Computed values

We ran PBEsol on TiMoCo6 (Pmm2) and found that its volume is 11 Å³/atom.
When PdCu2Au4 (P4/mmm) is calculated with EAM (force field), the volume is 16 Å³/atom.
When Hf2NiSi2 (P4/mbm) is calculated with PBEsol, the volume is 15 Å³/atom.
When Na2AgI2Cl (Immm) is calculated with N12, the volume is 29 Å³/atom.